* TiTaNiAu [P4mm]: HSE (remark: doubtful: it includes the strain energy of another functional's geometry) formation energy from the elements -0.34 eV atom⁻¹
* Cs3Tl2InO6 [C2/m]: r²SCAN+D3(BJ)-ATM formation energy from the elements -1.29 eV atom⁻¹
* Cu₂PbS₂Se [No. 44]: GGA-PBEsol formation energy from the elements -0.24 eV atom⁻¹
* RuRh3 [P-6m2]: AM05 formation energy from the elements 0.02 eV atom⁻¹
* Cu₂LaPt [No. 160]: WC formation energy from the elements -0.43 eV atom⁻¹
* ordered Sc₀.₅In₀.₅N [No. 129]: SCAN (remark: doubtful: it includes the strain energy of another functional's geometry) formation energy from the elements -1.04 eV atom⁻¹
* Ge₃S₅Se [No. 146]: SCAN+rVV10 formation energy from the elements -0.28 eV atom⁻¹
* AlPtSn [No. 216]: r²SCAN formation energy from the elements -0.70 eV atom⁻¹
* NbPdPtRu [No. 47]: PET-MAD-S 1.6 (machine-learned potential) formation energy from the elements -0.43 eV atom⁻¹
* KCa2TaO5 [Immm]: LDA formation energy from the elements -3.26 eV atom⁻¹
* In2Te [Cmcm]: r²SCAN+SOC formation energy from the elements -0.26 eV atom⁻¹; vs lab value: In2Te (phase not stated): formation enthalpy -0.276 eV/atom (298 K)
* Ag₂CaIn [No. 225]: PET-OMAD-S (machine-learned potential) formation energy from the elements -0.32 eV atom⁻¹
* Al₃RhSn₂Zr₃ [No. 189]: PET-OMat-S (machine-learned potential) formation energy from the elements -0.57 eV atom⁻¹
* ordered VW₀.₅Mo₀.₅Si₂ [No. 25]: LDA (remark: doubtful: it includes the strain energy of another functional's geometry) formation energy from the elements -0.29 eV atom⁻¹
* SbScSnTe₄ [No. 160]: rVV10 formation energy from the elements -0.54 eV atom⁻¹
* CuGaMgSe₃ [No. 8]: rMS-RPBEl (remark: doubtful: it includes the strain energy of another functional's geometry) formation energy from the elements -0.65 eV atom⁻¹